| Formula | Space group | System | Theory | Remark | d(In–P) of the most stretched bond at tensile strain ε = 17.5% [Å] | d(In–P) of the most stretched bond at tensile strain ε = 20% [Å] | d(In–P) of the most stretched bond at tensile strain ε = 22.5% [Å] |
|---|---|---|---|---|---|---|---|
| indium monophosphide | F-43m, #216 | relaxed [111] tensile loading at a fixed hydrostatic pressure of 4 GPa, with the pressurized crystal as the stress and strain reference | r2SCAN | past the first instability in r2SCAN | 2.832 | 2.924 | 3.031 |